DFT results

We ran r2SCAN meta-GGA on Eu2SiO3Cl2 (space group I4/m) and found that its average atomic basin volume of europium from Bader analysis is 19.2 Å³, its average atomic basin volume of silicon from Bader analysis is 2.8 Å³, its average atomic basin volume of oxygen from Bader analysis is 15.3 Å³ and its average atomic basin volume of chlorine from Bader analysis is 29.9 Å³. We ran r2SCAN meta-GGA on Y3AlGe3 (space group No. 63) and found that its average atomic basin volume of yttrium from Bader analysis is 16.8 Å³, its average atomic basin volume of aluminum from Bader analysis is 17.6 Å³ and its average atomic basin volume of germanium from Bader analysis is 28.0 Å³. We ran r2SCAN meta-GGA on TlBi2GaO6 (space group No. 146) and found that its average atomic basin volume of thallium from Bader analysis is 15.7 Å³, its average atomic basin volume of bismuth from Bader analysis is 18.7 Å³, its average atomic basin volume of gallium from Bader analysis is 7.6 Å³ and its average atomic basin volume of oxygen from Bader analysis is 13.0 Å³. When Sc6Ru5Pt (space group Cmmm) is calculated with r2SCAN meta-GGA, the average atomic basin volume of scandium from Bader analysis is 9.9 Å³, the average atomic basin volume of ruthenium from Bader analysis is 22.5 Å³ and the average atomic basin volume of platinum from Bader analysis is 24.9 Å³.